Computed values

A neutral selenium-on-tellurium antisite (site 3 of 3) in a sheet of BiSb₃Se₃Te₃ (20-atom cell) was studied in DFT (PBEsol), where its out-of-plane distance between the outermost atoms equals 7.137 Å, its mean radial shift ⟨Δr⟩ of the defect's first neighbours (negative if inward) equals -0.027 Å and its largest host-atom relaxation distance equals 0.039 Å.
A neutral antimony-on-selenium antisite (6-fold site) in BiSbSeTe₂ (#8) (30-atom cell, from the pure elements) was studied in DFT (LDA), where its E_form equals 1.2 eV.
2H-MoTe2 (P63/mmc) was studied in rev-vdW-DF2, where its computed band gap equals 0.7 eV. Measurements on MoTe2 (P63/mmc) find a band gap of 1.0 eV (2H, bulk, indirect).
Within WC, a (0001) film of Rb3Bi (about 12 Å thick) is found to have an electron affinity χ of 2.0 eV.